First-principles data

Compound; Case; Theory; Remark; Nuclear quadrupole coupling constant C_Q of ¹⁷O [MHz]
InGaZnO4 (amorphous, low density, 5.53 g/cm³); "O atom (bonded to 2 In and 1 Ga; 3.55 Å from the defect) at an O vacancy holding one H (charge +1; as H on metal; the missing O was bonded to 4 In; nearest metals In at 2.2 Å, In at 2.3 Å, In at 2.5 Å, In at 2.5 Å and Ga at 3.5 Å)"; LAK on r²SCAN geometries; "such values missed their lab check; a learned potential made the glass"; 4.95